Calculated properties

Sb4O5Br2 (P21/c) by r2SCAN+rVV10 => energy of formation -1.30 eV per atom
CuBePdS3 (P42mc) by r2SCAN meta-GGA => net moment 0.00 μB per atom
RbNaCdSe2 (rubidium sodium cadmium selenide) (Pnma) by HSE06 hybrid DFT => calculated least direct gap 2.26 eV
Cs2RbSbBr6 (Fm-3m) by HSEsol => calculated least direct gap 3.51 eV, calculated band gap with spin-orbit coupling 3.38 eV, density 3.75 g/cm³, energy above competing phases 52 meV/atom